First-principles data

Crystal & Symmetry & Functional & Remark & Result \\
\hline
monoclinic C8H15F3N4O4 & #4 & r²SCAN+rVV10 & - & occupation n_2p per N atom 4.0; nitrogen 2p band centre (filled states only, valence band top at zero) -5.36 eV; occupation n_2p per F atom 5.1; fluorine 2p band centre (filled states only, valence band top at zero) -5.47 eV \\
Pd2NiSn & P4/mmm & r²SCAN & metallic, and in good metals electrons carry most of the heat & ratio of bulk modulus to shear modulus 2.54; v_l 4.92 km s⁻¹; transverse sound velocity 2.50 km s⁻¹; Debye sound velocity v_D 2.80 km s⁻¹; T_Debye 338 K; κ_L,min 0.91 W/(m·K) \\
tetragonal Bi4Pd4Zr3 & #121 & r²SCAN & - & occupation n_6p per Bi atom 3.6; bismuth 6p band centre (filled states only, valence band top at zero) -2.76 eV \\
monoclinic ULa2Tl3Se6 & #12 & HSE06 & - & calculated band gap E_g 1.60 eV \\